{"formula": "silicon(IV) oxide (SiO2)", "sg": "I41/amd", "case": "N incorporated on the O sublattice (site 1 of 3), with 3.12% nitrogen", "xc": "DD-PBE0", "remark": "doubtful", "calculated largest spacing between adjacent energy levels near the Fermi level [eV]": 6.994, "observed": "undoped SiO2 (amorphous, fused silica): band gap = 9.0 eV (298 K)"}
{"formula": "KScSe2 (11-20) surface", "sg": "P-3m1", "case": "13.7 Å thick film", "xc": "DFT (PBEsol)", "E_vac − E_VBM [eV]": 4.4}